Simulation summary

## α-elemental boron
GGA-PBEsol results
calculated smallest direct gap: 1.676 eV
measured: B (amorphous): smallest direct gap 2.08 eV (298 K, onset of direct absorption, tentative assignment, 0.37 um film, optical absorption)

## PdAg2(100) surface (No. 12), slab thickness = 16.9 Å
GGA-PBEsol results
work function: 4.60 eV

## ordered GeS0.2Te0.8 (No. 8)
r²SCAN results
calculated smallest direct gap: 0.472 eV

## rhombohedral elemental bismuth(11-20) surface, slab thickness = 13.6 Å
PET-OMat-S (machine-learned potential) results
surface energy: 0.38 J/m²
measured: Bi (phase not stated): mean surface energy 0.55 J/m² (523 K)

## NbWS2Se2 (No. 187), neutral W-site vacancy, supercell size: 24 atoms
revPBE results
density of states within about 0.4 eV of the Fermi level: 0.723 states/eV per atom

## In2GaAs3 (No. 156)
PET-OMAD-S (machine-learned potential) results
formation energy: -0.21 eV per atom

## cristobalite-type germanium(IV) oxide(001) surface (No. 92), slab thickness = 14.4 Å
HSE06@PBE results
ionization potential: 9.39 eV

## SnPtS2Se2 (No. 156), neutral Sn-on-Pt antisite, 24-site supercell, all Δμ = 0 relative to the elemental phases
MACE-MPA-0 (machine-learned potential) results
remark: doubtful: it includes the strain energy of another functional's geometry
formation energy: 0.33 eV